Computed values

According to WC, the (0 1 0) Ba2CaTaO6 surface [C2/m] (8.9 Å film) (remark: doubtful: it includes the strain energy of another functional's geometry) has a surface energy σ of 1.07 J/m^2.